Computed values

Task: estimate the transition-state theory on ωB97M-V//PBE0-D3(BJ) result for the gas-phase reaction GeH3(vinyl) → GeH2 + C2H4 (remark: not checked against measurements).
Answer: lg(k∞/s⁻¹) at T = 200 °C -13.1, lg(k∞/s⁻¹) at T = 300 °C -8.4 and lg(k∞/s⁻¹) at T = 400 °C -5.1